[AM05] Ba2SrNSb (P4/mmm): theoretical energy gap = 0.00 eV
[MACE-MPA-0 (machine-learned potential)] tetragonal CaCuGa2Ge (I4mm, No. 107): mean atomic volume = 19.0 Å³ per atom
[optB88-vdW] Nb3Ru4Ir (I4/mmm): mean atomic volume = 15.5 Å³ per atom
[PET-OMat-S+D3(BJ) (machine-learned potential)] monoclinic Al2SeS (Cm, No. 8): formation energy from the elements = -0.73 eV per atom